Calculated properties

Task: estimate the PET-OMat-S (machine-learned potential) result for Br on the S site (BrS) in NbWS2Se2 (P-6m2, hexagonal) (1 of 8 replaced) (remark: doubtful: it includes the strain energy of another functional's geometry).
Answer: substitution energy 1.19 eV

Q: What does PBEsol give for Cu on the Ge site (CuGe) in ordered RuGe0.5Si0.5 (P4/mmm, tetragonal) (1 of 8 replaced)?
A: The density of states within about 0.4 eV of the Fermi level is 0.273 states/eV per atom.

Q: What does PBE0@PBE give for the (11-20) surface of ferroelectric LiTaO3 (R3c) (5.1 Å film)?
A: The ionization energy is 7.91 eV.

Task: estimate the PBEsol result for MgHgO2 (P3m1).
Answer: formation energy -1.42 eV/atom